First-principles data

crystal; symmetry; system; functional; remark; result
Ta₂Y₃La₃O₁₄; Pm; -; PBE; -; hole mass (harmonic mean over directions) 1.936 m_e
Sb2Se2Te; -; sheet; PBE; doubtful; ionization potential 4.88 eV
W₂Ta₂CN₃; Fmm2; -; PBE; -; "density 15.21 g/cm³; mean distance to the nearest neighbour 2.212 Å; lattice constant a 5.734 Å; lattice constant b 5.872 Å; lattice constant c 10.16 Å; mean distance from N to its 6 nearest neighbours 2.220 Å"
V₃B₄; Immm; -; PBE; -; density of states within about 0.2 eV of the Fermi level 0.408 states/eV per atom